First-principles data

RPBE ΔSCF on r²SCAN+rVV10 geometries predicts that a surface Ru atom (bonded to 6 Al and 4 Ru, and to C of the adsorbate; 0.1 Å above the adsorbate-free surface's top heavy atom) beside intact adsorbed Mo(CO)6 on bare RuAl(110) (coverage 1.00 per nm²) (remark: its lab check passed, but had no case like this; at best metastable, as a reacted form is lower) has a core-level Ru 3d5/2 binding-energy shift (relative to the substrate's own line) of 0.50 eV.